Calculated properties

Compound	Symmetry	System	Theory	Result
F6 K2 Os1	P$\bar{3}$m1, trigonal	-	DFT-r2SCAN	density 4.79 g/cm³; energy above competing phases -26 meV/atom; cohesive energy 4.20 eV/atom
Ba4 Cs2 Cu1 Ge4 Si25 Zn4	I$\bar{4}$, tetragonal	compare: mixture	LDA against the same mixture relaxed again	energy in LDA above the mixture of its competing phases 4 meV per atom
Ga1 N2 Zr3	P6$_3$/mmc, hexagonal	-	DFT-r2SCAN	net moment 0.00 μB/atom
Sm2ErAu3Sb4	I-42d	-	DFT-r2SCAN	bulk modulus 86 GPa
As1 K1 O6 Te1	P$\bar{3}$1c, trigonal	-	DFT-r2SCAN	net moment 0.00 μB/atom
CaZnSe2	P3m1	-	r²SCAN+rVV10	density 4.41 g/cm³; cohesive energy 3.74 eV/atom
Br2 C1 Y2	R$\bar{3}$m, rhombohedral	-	rev-vdW-DF2	volume 23.6 Å³/atom
Ce1 O16 Th7	Fmmm, orthorhombic	-	DFT-r2SCAN	electronic permittivity by r2SCAN 4.83
Ni1 O3 Sr2	P4$_2$/mmc, tetragonal	-	DFT-r2SCAN	energy of formation -2.39 eV/atom
Cd14 Se16 Sn1	Cmm2, orthorhombic	-	r²SCAN+rVV10	bulk modulus 44 GPa
PtZn3	Pm-3n	-	DFT-r2SCAN	net moment 0.00 μB/atom
AlTi2Se4	Pm	-	r²SCAN+rVV10	barrier to sliding 1.22 meV/Å²; barrier to sliding, at the harder gap if there are two 1.22 meV/Å²
N2 Pt7 Ti9	Pm$\bar{3}$m, cubic	-	DFT-PBEsol	density 11.99 g/cm³; states at Fermi level 0.86 per eV per atom
CaFeMoSb2(PO4)6	R3	-	r²SCAN+U	largest atomic moment 4.05 μB; magnetisation 0.05 T; lead of parallel spins over the best other order -10 meV per magnetic atom
Zn15GeF32	Cmmm	no spin	r²SCAN+rVV10	volume 11.7 Å³/atom
Cu19 I1 Sn20	R$\bar{3}$m, rhombohedral	-	r²SCAN+rVV10	density 8.05 g/cm³; energy above competing phases 27 meV/atom; cohesive energy 3.74 eV/atom; states at Fermi level 0.32 per eV per atom